- bare β-Si3N4(0001), F atom (in F3W; bonded to W; one of 2 alike) of the adsorbed product of the step WF5* → WF4* + F* (earlier: WF6 dissociates at its bond to F), coverage 0.67 per nm²: r2SCAN ΔSCF on r2SCAN+rVV10 geometries (remark: its lab check passed, but had no case like this; the surface is metastable, as it has a lower form; the product may have lower forms; less sure, as electrons probably drifted into a level that the hole pulls down) core-level F 1s binding energy (from the vacuum level of the adsorbate-free surface, calibrated to one measured line) 689.75 eV
- zinc-blende CdTe (F-43m), In on Cd's site next to Na on Cd's site, charge 0: r²SCAN Bader charge of Te (one atom 5.0 Å from the defect's centre) -0.73 e, Bader charge of Cd (mean over 2 atoms 6.1 Å from the defect's centre) 0.61 e, Bader charge of Cd (mean over 2 atoms 6.2 Å from the defect's centre) 0.60 e, Bader charge of Cd (one atom 7.0 Å from the defect's centre) 0.61 e
- diamond(100)-(2×1), with one H on each dimer atom, etch step (*C)2(*CH)CH + HCl(g) → (*C)2CHCl + *CH2 (HCl breaking the C-C dimer bond), 1.01 nm² cell: r2SCAN+rVV10 (remark: the saddle covers only a later part of the step; charges from the smooth valence density) Bader charge of the reacting Cl atom at the transition state -0.63 e, Bader charge of the reacting H atom at the transition state 0.07 e
- B4 zinc monoxide, Ag_Zn–Si_Zn complex, charge +2, spin 1/2, about C1 symmetry, nucleus: Si with 4 O at 1.63 to 1.67 Å, part of the defect, 3.59 Å from the atom with the most spin: DD-PBE0 on HSE06 geometries (remark: the isotropic part lacks core polarization) isotropic ²⁹Si hyperfine coupling a 0.06 MHz, axial ²⁹Si hyperfine coupling b (A∥ = a + 2b) -0.21 MHz
- amorphous In-Ga-Zn oxide (In:Ga:Zn = 1:3:6), O atom (bonded to 2 Ga and 2 Zn; 3.38 Å from the defect) at an O vacancy (charge +2; the missing O was bonded to 2 Ga and 1 Zn; nearest metals Ga at 1.6 Å, Ga at 2.0 Å, Zn at 2.4 Å, Ga at 3.3 Å and Zn at 3.3 Å): LAK on r2SCAN geometries (remark: such values missed their lab check; a learned potential made the glass; includes a lasting rearrangement of the glass) quadrupole coupling C_Q of ¹⁷O 1.51 MHz
- cubic zirconium(IV) carbide (ZrC) (#225), solute Ni atoms, rich limits from the elemental reference phases or the onset of spontaneous vacancy formation, neglecting secondary compound phases: PBEsol on r2SCAN geometries (remark: not checked against measurements) equilibrium activation energy of diffusion as an interstitial, from its most stable site (Zr-rich) 3.41 eV, equilibrium activation energy of diffusion as an interstitial, from its most stable site (C-rich) 2.44 eV
- Ge atom inserted into amorphous Ta3N5, net charge +4, mean of the cells: DD-PBE0 on r2SCAN geometries (remark: not checked against measurements; a learned potential made the glass; a lower path may be missing) barrier to migrate 10 Å from its lowest site 4.66 eV
- baddeleyite-type hafnium(IV) oxide, F_O–Lu_Hf complex, charge -1, spin 1/2, on the O site with 3 Hf at a mean 2.08 Å, about C1 symmetry, nucleus: Hf with 7 O at 2.04 to 2.24 Å, 3.53 Å from the atom with the most spin: PBEsol on HSE06 geometries net spin on the atom (in its Voronoi cell) 0.015 electrons
- adsorbate-free Nb(110) surface, ordered monolayer of the phosphonic acid C18H39O3P (R-PO(OH)2 → RPO3H* + ½ H2, R = octadecyl), 4.34 molecules/nm², 1 per cell: rev-vdW-DF2 (remark: this kind of calculation missed its lab check) monolayer thickness (from the uncoated surface's top atom to the molecules', not counting H) 20.7 Å
- ferroelectric Pca2_1 ZrO2(001) film sandwiched between Mo(110) electrodes under short-circuit conditions, 8 cation planes thick, bcc Mo strained to fit the film, abrupt single-domain model, polarization counted from cubic fluorite, with 1 O removed for each outermost cation at its top interface, polarized toward the top interface, at the interface that the polarization points away from: r2SCAN+rVV10 (remark: not checked against measurements) areal density of contacts from the film's O to the electrode's Mo 18.8 per nm², shortest length of contacts from the film's O to the electrode's Mo 2.08 Å, mean length of contacts from the film's O to the electrode's Mo 2.19 Å, areal density of contacts from the film's Zr to the electrode's Mo 27.5 per nm², shortest length of contacts from the film's Zr to the electrode's Mo 2.91 Å, mean length of contacts from the film's Zr to the electrode's Mo 3.41 Å
- 2H-MoSe2 (P63/mmc), Sr on Mo's site, with the pure elements as reservoirs: HSE06 (remark: not converged with the cell's size; a hybrid suits this metal reservoir poorly; not checked against measurements) formation energy with Fermi level in mid gap 2.94 eV, most stable charge with Fermi level in mid gap -1 e, formation energy with Fermi level at valence band top (charge -1) 3.64 eV
- ligand-exchange pathway from Hf(C2H5)Cl3 + Zn(C2H5)2 to Hf(C2H5)2Cl2 + Zn(C2H5)Cl in the gas phase: PW6B95-D3(BJ)//ωB97X-D3(BJ) (remark: not checked against measurements) reaction enthalpy at 298 K 34.0 kJ/mol
- reaction Al(MeCp)* → Al* + (MeCp)* on Al-terminated D023-ZrAl3(110): harmonic transition-state theory on optB88-vdW//rev-vdW-DF2 (remark: the same calculation in rev-vdW-DF2 missed its lab check on barriers; DFT didn't follow the whole path) log10 of the forward rate constant in s⁻¹ (200 °C) 6.3, log10 of the forward rate constant in s⁻¹ (300 °C) 7.4, log10 of the forward rate constant in s⁻¹ (400 °C) 8.1, log10 of the backward rate constant in s⁻¹ (300 °C, per site at unit coverages) 6.4, log10 of the reaction probability per collision from the gas (300 °C) 0.0
- cyclo[C(CC)CHCHCHCH]* → cyclo[C(CC)CCHCHCH]* + H* on Al/Ru-terminated RuAl(110): RPBE//rev-vdW-DF2 activation barrier from the adsorbed reactant 0.54 eV
- gas-phase reaction Mo(N(CH3)2)4 + cyclo[NHSiH2NHSiH2] → Mo(NHSiH2NHSiH2N(CH3)2)(N(CH3)2)3, second reactant: a molecular model of a silazane ring of two Si; surface modeled: silicon nitride: ωB97X-D3(BJ) Mo-N distance (reacting bond in the first reactant) 1.93 Å, Mo-N Mayer bond order (reacting bond in the first reactant) 0.96, Hirshfeld charge on the Mo in the first reactant 0.64 e
- zinc-blende gallium monoarsenide (#216), N_As–V_Ga complex, charge -1, C3v symmetry, local vibrational mode: the highest of 2, 2-fold degenerate: r²SCAN (remark: the ground state's spin is unsure; the cell may be too small) harmonic wavenumber 611 cm-1, harmonic wavenumber (64-site cell, one k-point) 609 cm-1, harmonic wavenumber (¹⁵N in place of ¹⁴N at the defect's N) 592 cm-1
- yttrium-doped wurtzite AlN, 16.7% of cation sites, column-ordered along the c direction, zero stress, Al40Y8N48 supercell, lowest-energy unconstrained polarization switching path found for 48 formula units: PBEsol (remark: not checked against measurements) switching barrier 74.2 meV per formula unit
- Cl (one atom) on suspended graphene with a 21.8° tilt boundary of pentagons and heptagons: RPBE-D3(0) on r2SCAN+rVV10 geometries (remark: r2SCAN+rVV10 missed the one such barrier measured; bonds of the sheet break open; a lower site may be missing; the atom probably desorbs more easily than it passes; partly strain, at r2SCAN+rVV10's lattice constant) barrier to pass through the sheet from where it lands 8.27 eV
- the reaction CH3CH2OH* → CH3CHOH* + H* on Ir(111) precovered with 1.9 (Cp) per nm², 1.61 nm² cell: rev-vdW-DF2 (remark: this method missed its lab check on clean surfaces' barriers; the layer has a lower arrangement that the search missed; any barrier to entering the layer is left out) energy of the transition state relative to the gas-phase reactant 0.02 eV
- amorphous InZnO_x (In/Zn = 1/1), O atom (bonded to 3 In at 2.11 to 2.14 Å), non-defective cell, melt-quench realization 6: r2SCAN with semicore states (remark: such values missed their lab check; a learned potential made the glass) quadrupole coupling C_Q of ¹⁷O 4.13 MHz
- amorphous In-Zn oxide (In:Zn = 5:1), Zn atom (bonded to 4 O at 1.93 to 2.11 Å), defect-free, quenched sample 5: LAK on r2SCAN geometries (remark: such values missed their lab check; a learned potential made the glass) quadrupole coupling C_Q of ⁶⁷Zn 13.8 MHz
- unfunctionalized RuO2(110), ordered monolayer of the amine C6H7N (R-NH2 → RNH2*, R = phenyl), 3.4 molecules/nm², 2 per cell: r2SCAN+rVV10 on rev-vdW-DF2 geometries (remark: not checked against measurements; r2SCAN+rVV10's magnetism here may be an artefact; without spin, though the layer may be magnetic) reaction energy per molecule (from the uncoated surface and the gas, negative if favourable) -2.20 eV
- amorphous InZnO_x (In/Zn = 1/5), O atom (bonded to 4 Zn; 3.58 Å from the defect) at an O vacancy holding one H (charge -1; as H on metal; the missing O was bonded to 4 Zn; nearest metals Zn at 1.7 Å, Zn at 1.8 Å, Zn at 1.9 Å, Zn at 2.1 Å and Zn at 3.2 Å): LAK on r2SCAN geometries (remark: such values missed their lab check; a learned potential made the glass; it may ionize in a larger cell; metals trap two of the electrons, and in HSE06 such forms are almost never as stable as charge +1) quadrupole coupling C_Q of ¹⁷O -1.70 MHz
- gas-phase dissociation SeMePh → SePh + CH3: ωB97M-V//ωB97X-D3(BJ) (remark: not checked against measurements) bond dissociation energy at 0 K 2.47 eV
- SiH3N(CH3)2* → SiH2N(CH3)2* + H* on Co/Si-terminated CoSi(100) with 2.6 acac per nm², 1.56 nm² cell, acac: acetylacetonate: rev-vdW-DF2 (remark: this method missed its lab check on clean surfaces' barriers; any barrier to entering the layer is left out) energy of the transition state relative to the gas-phase reactant -0.23 eV
- product complex of the gas-phase oxygen transfer IrCl(CO)2 + N2O → IrOCl(CO)2 + N2, S = 0: ωB97X-D3(BJ) N-O distance (bond that the reaction breaks) 3.70 Å, N-O Mayer bond order (bond that the reaction breaks) 0.00, Ir-O distance (bond that the reaction forms) 1.73 Å, Ir-O Mayer bond order (bond that the reaction forms) 1.85
- the reaction CH3CCH3* → CH3CCH2* + H* on Al/Cu-terminated η2-CuAl(001) (axes b < c < a): harmonic transition-state theory on RPBE//rev-vdW-DF2 log10 of the forward rate constant in s⁻¹ (200 °C) 3.5, log10 of the forward rate constant in s⁻¹ (300 °C) 5.3, log10 of the forward rate constant in s⁻¹ (400 °C) 6.6, log10 of the backward rate constant in s⁻¹ (300 °C, per site at unit coverages) 6.1
- the reaction CHCN* → CH* + CN* on Ni/Si-terminated NiSi(010) (axes b < a < c): harmonic transition-state theory on rev-vdW-DF2 (remark: this method missed its lab check on barriers) log10 of the forward rate constant in s⁻¹ (200 °C) 2.6, log10 of the forward rate constant in s⁻¹ (300 °C) 4.3, log10 of the forward rate constant in s⁻¹ (400 °C) 5.6, log10 of the backward rate constant in s⁻¹ (300 °C, per site at unit coverages) 2.4
- extra Ge atom in amorphous SiO2 with one OH group per six Si, q = +2, midgap Fermi level, mean over the most stable site in each supercell: HSE06 on r2SCAN geometries (remark: not checked against measurements; the glass is a bond-switching model) solution energy (against a free Ge atom) -1.20 eV
- gas-phase abstraction Si(CH3)3(N(CH3)2) + Cl → Si(CH2)(CH3)2(N(CH3)2) + HCl: ωB97M-V//ωB97X-D3(BJ) reaction enthalpy at 298 K -7.5 kJ/mol, Gibbs energy of reaction at 100 °C and 1 bar -18.4 kJ/mol, Gibbs energy of reaction at 200 °C and 1 bar -21.3 kJ/mol, Gibbs energy of reaction at 300 °C and 1 bar -24.2 kJ/mol, Gibbs energy of reaction at 400 °C and 1 bar -27.1 kJ/mol
- amorphous In-Ga oxide (In:Ga = 1:2), In atom (bonded to 6 O at 2.01 to 2.59 Å), defect-free, quenched sample 3: r2SCAN with semicore states (remark: such values missed their lab check, which had only other elements; a learned potential made the glass; the sign means little, as η is near 1) quadrupole coupling C_Q of ¹¹⁵In 250 MHz
- Pd2Si (P-62m), Cu on Pd's site, the lowest of the inequivalent sites: RPBE on r2SCAN geometries (remark: not checked against measurements) solution energy (against bulk Cu and bulk Pd) 0.83 eV